Computed values

crystal	symmetry	functional	result
ordered Hf0.5Zr0.5Ag5	I4/mmm	DFT (LDA)	density of states N(E) averaged over approximately EF ± 0.4 eV 0.470 states/eV per atom
CaZnLaAg	P4mm	DFT-PBEsol	density of states N(E) averaged over approximately EF ± 0.2 eV 0.802 states/eV per atom; Hill shear modulus 21.43 GPa; Young's modulus E in the Hill approximation 55.43 GPa; c11 58.10 GPa; c12 37.01 GPa; c13 36.06 GPa